First-principles data

In_Mg in MgTaPd6 (space group P4/mmm) (1 of 4 replaced) was studied in HSE06 hybrid DFT, where its substitution energy equals -0.13 eV. Within optB88-vdW, Cl_Se in PbSe2 (space group I4/mcm) (1 of 16 replaced) (remark: doubtful: it includes the strain energy of another functional's geometry) is found to have a substitution energy of -0.61 eV. P_O (next to 1 Mo, 1 Ti and 1 V) in V2TiMoO8 (space group Immm) (1 of 24 replaced) was studied in GGA-PBEsol, where its substitution energy equals 5.96 eV. Mn substituting for Mo in ScMoNi6 (space group Pmm2) (1 in 4) was studied in BEEF-vdW (remark: doubtful: it includes the strain energy of another functional's geometry), where its substitution energy equals 0.04 eV. Within HSE06 hybrid DFT, As_Mg in MgAl2O4 (space group I41/amd) (1 of 4 replaced) (remark: doubtful: it includes the strain energy of another functional's geometry) is found to have a substitution energy of 7.75 eV. Within HSE06+D3(BJ), I substituting for S in In3Se2S (space group C2/m) (1 in 6) (remark: doubtful: it includes the strain energy of another functional's geometry) is found to have a substitution energy of 0.91 eV. Within r2SCAN meta-GGA, Pb_Sn in SrSnO3 (space group Cmcm) (1 of 6 replaced) is found to have a substitution energy of 2.60 eV. Within r2SCAN-L, Sb substituting for Se in CuAl2Se4 (space group P-42m) (1 in 16) (remark: doubtful: it includes the strain energy of another functional's geometry) is found to have a substitution energy of 1.40 eV. Se substituting for S (site 1 of 6) in Na2In2SiS6 (space group Cc) (1 in 24) was studied in GGA-PBEsol, where its substitution energy equals 0.22 eV. In_Mn (site 2 of 2) in MnSb2Te4 (space group P-1) (1 of 4 replaced) was studied in GAM (remark: not the ground state; doubtful: it includes the strain energy of another functional's geometry), where its substitution energy equals 0.35 eV. Sb substituting for Se in Cu3AsSe4 (space group I-42m) (1 in 16) was studied in optB88-vdW (remark: doubtful: it includes the strain energy of another functional's geometry), where its substitution energy equals 0.73 eV. Br_S in RbAuZnS2 (space group C2/m) (1 of 12 replaced) was studied in HSE06 hybrid DFT (remark: doubtful: it includes the strain energy of another functional's geometry), where its substitution energy equals 1.32 eV. Sb_Mo (next to 4 S and 2 Se) in Ta2Mo3S5Se5 (space group P1) (1 of 6 replaced) was studied in HSE06 hybrid DFT (remark: doubtful: it includes the strain energy of another functional's geometry), where its substitution energy equals 4.38 eV. Within PET-OMat-S+D3(BJ) (machine-learned potential), Bi_La in La2SnI2 (space group R-3m) (1 of 14 replaced) is found to have a substitution energy of 1.83 eV. Within HSE06 hybrid DFT, In_Sn in TiPt6Sn (space group P4/mmm) (1 of 4 replaced) (remark: doubtful: it includes the strain energy of another functional's geometry) is found to have a substitution energy of -0.33 eV. Within PET-MAD-S 1.6 (machine-learned potential), Sb substituting for Ge (next to 4 Si) in SiGe (space group P-4m2) (1 in 32) is found to have a substitution energy of 0.69 eV. Ti_Ge in Ge (space group P-3m1) (1 of 36 replaced) was studied in r2SCAN+rVV10 (remark: doubtful), where its substitution energy equals 1.25 eV. I_Se (site 5 of 5) in Mg2Cd4Se5Te (space group P1) (1 of 20 replaced) was studied in HSE06 hybrid DFT, where its substitution energy equals 1.46 eV. Al substituting for Zn (site 2 of 2) in PtCu3Zn4 (space group Pmma) (1 in 16) was studied in r2SCAN meta-GGA, where its substitution energy equals -0.52 eV. Au_Ge in orthorhombic Cu2GeSe3 (1 of 5 replaced) was studied in GGA-PBEsol (remark: doubtful: it relaxed to a cell whose proportions differ from the given one's by over 8%), where its substitution energy equals 0.84 eV. W substituting for As (6-fold site) in alpha-As2Te3 (space group C2/m) (1 in 12) was studied in SOGGA11 (remark: doubtful: it includes the strain energy of another functional's geometry), where its substitution energy equals 0.80 eV. Within GGA-PBEsol, Pb_Ir in Nb3Ir (space group Pm-3n) (1 of 8 replaced) is found to have a substitution energy of 2.41 eV. Al_Ni in TaNi4Cu (space group F-43m) (1 of 16 replaced) was studied in r2SCAN meta-GGA, where its substitution energy equals -0.58 eV. Pd_Ag (site 2 of 2) in Ag2CuPTe4 (space group I-4) (1 of 8 replaced) was studied in HSE06 hybrid DFT (remark: doubtful: it includes the strain energy of another functional's geometry), where its substitution energy equals 0.15 eV. Al_Pt in Y2PtAg (space group P4/mmm) (1 of 8 replaced) was studied in SG4 (remark: doubtful: it includes the strain energy of another functional's geometry), where its substitution energy equals 1.39 eV. Within GGA-PBEsol, Cu_Au in Au2In3Sb (space group P-4m2) (1 of 8 replaced) is found to have a substitution energy of 0.55 eV. Zr_La in LaPd7 (space group Fm-3m) (1 of 4 replaced) was studied in PET-OMat-S (machine-learned potential), where its substitution energy equals -0.18 eV. Se_O in BaBi2O6 (space group P-31m) (1 of 18 replaced) was studied in r2SCAN meta-GGA, where its substitution energy equals 2.05 eV. As_Te (site 3 of 3) in a sheet of Sb4STe5 (1 of 10 replaced) was studied in DFT-LDA (remark: doubtful: it includes the strain energy of another functional's geometry), where its substitution energy equals 0.72 eV. Co_Ni in Sr2NiSi3 (space group Pmm2) (1 of 4 replaced) was studied in GGA-PBEsol, where its substitution energy equals 0.59 eV. Br_Se (4-fold site) in LaMo6Se8 (space group R-3) (1 of 16 replaced) was studied in DFT-LDA (remark: doubtful: it includes the strain energy of another functional's geometry), where its substitution energy equals 0.04 eV. Ti substituting for Zr in MgZrPtAg (space group F-43m) (1 in 8) was studied in BEEF-vdW (remark: doubtful: it includes the strain energy of another functional's geometry), where its substitution energy equals 0.44 eV.